Simulation summary

compound & symmetry & case & theory & remark & density of states within about 0.2 eV of the Fermi level [states/eV per atom] \\
\hline
MoNi2 & - & (001) slab, thickness ≈ 8 Å, indexed as {0001} in the underlying hexagonal cell, Pd substituted for the outermost Ni & r2SCAN meta-GGA & doubtful: the average over energy may be far from the value at the Fermi level itself, and can even change the other way & 0.844 \\
monoclinic Au3InSbBi & P21/m & (100)-oriented surface, film thickness 14.8 Å & HLE17 & - & 0.430 \\
orthorhombic Cu2InSn & Pmmn & (100)-oriented surface, film thickness 8.2 Å & DFT-LDA & doubtful & 0.467 \\
tetragonal Pd5Ag & P4/mmm & (101)-oriented surface, film thickness 10.7 Å & MS1 & - & 1.460 \\
tetragonal AgCu2Al & P4mm & (110)-oriented surface, film thickness 8.7 Å & DFT-LDA & - & 0.362 \\
monoclinic TiNbSi4 & C2/m & (110)-oriented surface, film thickness 10.2 Å & DFT (PBEsol) & - & 0.471 \\
tetragonal Mn2ZrGe2 & I4/mmm & (100)-oriented surface, film thickness 5.6 Å & DFT-LDA & doubtful & 1.065 \\
tetragonal Mg2Rh2Al & P4/mbm & (100)-oriented surface, film thickness 12.6 Å & DFT (PBEsol) & - & 0.422 \\